DFT results

With HSE06, we obtain for the N_{C}-Vac_{Si} associate in 4H-carborundum (space group P63mc) (4H phase, S = 1/2 center at the C h site and Si k site, net charge -2 e, local symmetry close to C1) a sum of C atomic spin populations of 0.94 electrons, a sum of N atomic spin populations of 0.01 electrons and a sum of Si atomic spin populations of 0.05 electrons.
With HSE06, we obtain for C on Si's site next to interstitial O in alpha-quartz SiO2 (space group P3221) (charge -1, spin 1/2, about C1 symmetry) (remark: this charge is never the stable one) a sum of C atomic spin populations of 0.00 electrons, a sum of O atomic spin populations of 1.02 electrons and a sum of Si atomic spin populations of -0.02 electrons.
With DD-PBE0 on HSE06 geometries, we obtain for a C_{O} center in m-hafnium dioxide (charge state -1, total spin 1/2, O site with CN = 4 (avg. O–Hf 2.20 Å), point group ≈ C1) (remark: this charge is never the stable one) a sum of C atomic spin populations of 0.69 electrons, a sum of Hf atomic spin populations of 0.12 electrons and a sum of O atomic spin populations of 0.18 electrons.
With r²SCAN on HSE06 geometries, we obtain for interstitial C next to interstitial N in diamond cubic Si (space group Fd-3m) (charge 0, spin 1/2, about Cs symmetry) a sum of C atomic spin populations of 0.55 electrons, a sum of N atomic spin populations of 0.00 electrons and a sum of Si atomic spin populations of 0.45 electrons.